Computed values

Compound & System & Theory & Remark & avg. bond length (stretching bonds) [Å] \\
\hline
otherwise H-covered Si(001)-2×1 & band of the symmetric Ge-H stretch of GeH3 bonded to Ge (one mode per cell) at the reacting site after the step GeH4(g) → GeH3* + H* (at the two atoms of one dimer (bare Si and bare Ge)), 2.4 nm² cell & GGA-PBEsol & the product may have lower forms & 1.536 \\
OH-terminated α-cristobalite SiO₂(101) with 4.9 single Si-OH groups per nm² & band of the C-O stretch of CO bonded to Mo (the lower in wavenumber of 2 such; 4 modes per cell) at the reacting site after the step Mo(CO)6 → Mo(CO)5* + CO, 1.6 nm² cell & GGA-PBEsol & the product may have lower forms & 1.158 \\